thermal ALD of Mo5Si3 on Si-terminated Mo5Si3(110) using MoO2Cl2, SiHCl3 and H2 in sequence (doses: 10 Pa for 2 s then 100 Pa for 10 s then 100 Pa for 10 s, with 5 s purges) was studied in a mean-field microkinetic model on rev-vdW-DF2 (worse than guessing on published processes) (remark: this model missed its lab check; some by-products' volatility is assumed; saturation is unsure, as dense layers rebuild the surface; no growth of Mo5Si3, with solid SiO2 favoured; that may be false, as this functional puts deposition too far uphill), where its net areal density of Mo atoms added per cycle at 100 °C equals 0.00 atoms/nm², its net areal density of Si atoms added per cycle at 100 °C equals 0.00 atoms/nm², its net areal density of Mo atoms added per cycle at 200 °C equals 0.00 atoms/nm², its net areal density of Si atoms added per cycle at 200 °C equals 0.00 atoms/nm², its net areal density of Mo atoms added per cycle at 300 °C equals 0.00 atoms/nm² and its net areal density of Si atoms added per cycle at 300 °C equals 0.00 atoms/nm².
Within a mean-field microkinetic model on r²SCAN+rVV10//rev-vdW-DF2 (worse than guessing on published processes), thermal ALD of Mo2N on Mo/N-terminated β-Mo2N(001) from Mo(N(CH3)2)4, then H2, then NH3 (doses: 10 Pa for 2 s then 100 Pa for 10 s then 100 Pa for 10 s, with 5 s purges) (remark: this model missed its lab check; the model lacks some of a nitride's states, so a lack of growth may be false; the model has no sink for the precursor's carbon, so any that stays limits growth; saturation is unsure, as dense layers rebuild the surface; self-limited growth, off the film's composition, with solid C favoured) is found to have a net areal density of Mo atoms added per cycle at 200 °C of 0.28 atoms/nm², a net areal density of N atoms added per cycle at 200 °C of 0.28 atoms/nm², a net areal density of Mo atoms added per cycle at 300 °C of 0.49 atoms/nm², a net areal density of N atoms added per cycle at 300 °C of 0.49 atoms/nm², a net areal density of Mo atoms added per cycle at 400 °C of 0.68 atoms/nm² and a net areal density of N atoms added per cycle at 400 °C of 0.68 atoms/nm².
thermal ALD of MoSi2 on Mo/Si-terminated tetragonal MoSi2(110) from Mo(PF3)6, then Si2H6 (doses: 10 Pa for 2 s then 100 Pa for 10 s, with 5 s purges) was studied in a mean-field microkinetic model on RPBE//rev-vdW-DF2 (worse than guessing on published processes) (remark: this model missed its lab check; no growth of MoSi2; that may be false, as this functional puts deposition too far uphill), where its net areal density of Mo atoms added per cycle at 100 °C equals 0.00 atoms/nm², its net areal density of Si atoms added per cycle at 100 °C equals 0.00 atoms/nm², its net areal density of Mo atoms added per cycle at 200 °C equals 0.00 atoms/nm², its net areal density of Si atoms added per cycle at 200 °C equals 0.00 atoms/nm², its net areal density of Mo atoms added per cycle at 300 °C equals 0.00 atoms/nm² and its net areal density of Si atoms added per cycle at 300 °C equals 0.00 atoms/nm².